Simulation summary

formula & symmetry & case & theory & remark & result & experiment \\
\hline
HgPbSSe & P2/m & - & MACE-MPA-0 (machine-learned potential) & - & maximum phonon frequency at Γ (simulation cell) 334.8 1/cm & - \\
PtPd2In & P4/mmm & point defect V_In^{0}, pure-element reservoirs, 32-atom supercell & PET-OMat-S (machine-learned potential) & - & E_f 3.18 eV & - \\
Ag4TiTe4 & I-42m & - & GAM & - & E_form -0.14 eV/atom & - \\
Cu3Sn & - & (0001) film, about 8 Å thick, with Sb for the outermost Sn & AM05 & - & average DOS within approximately ±0.2 eV of the Fermi level 0.372 states/eV per atom & - \\
Sn2Ge3STe4 & Cm & - & MVS & - & median energy of optical excitations 1.864 eV & - \\
TiMn2Sb & Fm-3m & - & DFT-PBEsol & - & Debye temperature Θ_D from the average sound velocity 496.6 K & - \\
BeTe & P4_2/mnm & point defect S_Te, on 1 of 16 sublattice sites & SCAN & - & computed largest energy gap near the Fermi level 2.171 eV; computed energy gap between occupied and unoccupied states 2.171 eV & undoped BeTe (zinc blende, F-43m): band gap 2.8 eV (300 K, indirect, optical reflection) \\
RhPd2Cu5 & I4/mmm & point defect Rh_Pd^{0}, calculated in a cell of 32 atoms & DFT-r2SCAN & - & average DOS within approximately ±0.4 eV of the Fermi level 0.898 states/eV per atom & - \\
Hf2NiCu3Al2 & P3m1 & point defect Zr_Hf (14-fold site), on 1 of 8 sublattice sites & PET-MAD-S 1.6 (machine-learned potential) & - & ΔE_sub -0.09 eV & - \\
Ti & P6/mmm & point defect Pd_Ti (11-fold site), on 1 of 36 sublattice sites & r2SCAN+rVV10 & - & average DOS within approximately ±0.4 eV of the Fermi level 1.077 states/eV per atom & - \\
PtSbSe & P2_13 & (001) surface plane, thickness t = 6.3 Å & DFT-PBEsol & - & work function 4.71 eV & - \\
MoGaO4 & I4_1md & point defect H_i^{0}, calculated in a cell of 36 atoms & PBEsol+DMFT & - & max. long-lived d moment (PM state) 1.632 μB; maximum equal-time d-shell moment 2.083 μB & - \\
Zr2O & Pnnm & - & DFT-r2SCAN & - & average DOS within approximately ±0.2 eV of the Fermi level 0.409 states/eV per atom & - \\
Fe3Ni20B6 & Fm-3m & - & DFT-PBEsol & - & average DOS within approximately ±0.4 eV of the Fermi level 0.767 states/eV per atom; spin polarization near the Fermi level -25.31 %; highest spin magnetic moment among all atomic sites 3.105 μB & - \\
CsC2N5 & C2/c & (001) surface plane, thickness t = 12.0 Å & r2SCAN+SOC & - & E_vac − E_VBM 6.84 eV & - \\
Y2MnPt3Si4 & P-4m2 & point defect V_Pt^{0} (4-fold site), pure-element reservoirs, 30-atom supercell & WC & doubtful: it includes the strain energy of another functional's geometry & E_f 3.25 eV & - \\
Ba3AlN3 & P6_3/m & point defect V_Ba^{0}, calculated in a cell of 42 atoms & r2SCAN+D4 & doubtful: the moment doesn't fit the electron count, so bands are partly filled on this k-mesh & total spin magnetic moment of the cell 1.5 μB; highest spin magnetic moment among all atomic sites 0.585 μB & - \\
GeO & - & point defect Al_Ge in a sheet, 6.25% Al doping & DFT-HSE06 & doubtful & electron affinity (EA) 2.88 eV & - \\
Zr2FeSi2 & C2/m & (010) surface plane, thickness t = 7.7 Å & PBEsol+DMFT & - & max. long-lived d moment (PM state) 1.938 μB; maximum equal-time d-shell moment 2.326 μB & - \\
InGaAl2O6 & C2/c & - & WC & doubtful: it includes the strain energy of another functional's geometry & E_form -2.31 eV/atom & - \\
CdAl2S3Se & P1 & point defect P_Se, on 1 of 5 sublattice sites & DFT-HSE06 & doubtful: it includes the strain energy of another functional's geometry & ΔE_sub 2.15 eV & - \\
MgRh2Ga4 & P4_2/mnm & point defect Mg_Rh^{0}, calculated in a cell of 28 atoms & MVS & - & average DOS within approximately ±0.4 eV of the Fermi level 0.327 states/eV per atom & - \\
K2PbSnAs2 & P3m1 & (11-20) surface plane, thickness t = 8.4 Å & PET-MAD-S 1.6+D3(BJ) (machine-learned potential) & - & specific surface energy 0.54 J m-2 & - \\
SrTcO3 & C2/m & - & DFT-HSE06 & - & computed lowest direct bandgap 1.632 eV & - \\